{"compound": "La4C5", "space_group": "Pbam, #55", "method": "DFT (r2SCAN)", "mean atomic volume [A^3/atom]": 20}
{"compound": "spinel CdSc2Se4", "method": "G0W0 with spin-orbit coupling", "theoretical VBM–CBM gap [eV]": 1.7}
{"compound": "AlRhF6", "space_group": "Imma, #74", "method": "DFT (r2SCAN)", "mean atomic volume [A^3/atom]": 15}
{"compound": "Nb3Te2Br4", "space_group": "P-1", "method": "r2SCAN+D4", "mean atomic volume [A^3/atom]": 27}
{"compound": "rock-salt manganese monotelluride(100)", "space_group": "Fm-3m, #225", "method": "band alignment (HSE06, as a correction to r2SCAN+rVV10)", "remark": "about 0.5 eV more on a face of like energy; a learned potential puts a cut that couldn't be used 0.05 J/m² lower", "HSE06 limiting injection barrier from Si [eV]": -0.92, "HSE06 valence band offset E_v(Si) − E_v(material) for the most stable surface [eV]": -0.92}
{"compound": "MgBe4N3", "space_group": "P-3m1, #164", "method": "DFT (r2SCAN)", "ρ [g cm⁻³]": 2.80, "decomposition energy (negative if stable) [meV per atom]": 176, "E_coh per atom [eV atom⁻¹]": 4.86}
{"compound": "LiScS2", "space_group": "R-3m, #166", "method": "DFT (r2SCAN)", "ρ [g cm⁻³]": 2.69, "decomposition energy (negative if stable) [meV per atom]": -83, "E_coh per atom [eV atom⁻¹]": 4.90}
{"compound": "B2TeO6", "space_group": "P-1, #2", "method": "r2SCAN+D4", "ρ [g cm⁻³]": 4.24, "decomposition energy (negative if stable) [meV per atom]": 38}
{"compound": "Ac2MgSiN4", "space_group": "P2_1/m, #11", "method": "r2SCAN+rVV10", "ρ [g cm⁻³]": 7.90, "decomposition energy (negative if stable) [meV per atom]": -6, "E_coh per atom [eV atom⁻¹]": 5.62}
{"compound": "Al2SiSe", "space_group": "P-4m2", "method": "r2SCAN+rVV10", "net magnetization [Bohr magnetons per atom]": 0.0}
{"compound": "stannous telluride", "space_group": "Pnma, #62", "method": "rev-vdW-DF2", "heat of formation [eV atom⁻¹]": -0.3, "measured": "SnTe (NaCl structure (B1), Fm-3m): formation enthalpy = -61.2 kJ/mol (298 K)"}
{"compound": "InMo3Te3", "space_group": "P6_3/m, #176", "method": "DFT (r2SCAN)", "shear modulus G [GPa]": 21, "Young's modulus E [GPa]": 53}